Computed values

We ran a collision-limit estimate on CCSD(T)//PBE0-D3(BJ) on the gas-phase reaction Pd(allyl)(hfac) → Pd(hfac) + allyl (hfac: hexafluoroacetylacetonato) (remark: not checked against measurements; the program warned about an electronic state) and found that its upper bound on log10(k∞/s⁻¹) at 200 °C is -14.8, its upper bound on log10(k∞/s⁻¹) at 300 °C is -8.7 and its upper bound on log10(k∞/s⁻¹) at 400 °C is -4.4.